First-principles data

compound & space group & method & mean atomic volume [A^3/atom] \\
\hline
VNb₃₁Ge₁₅B & P1, triclinic & r2SCAN & 16.8 \\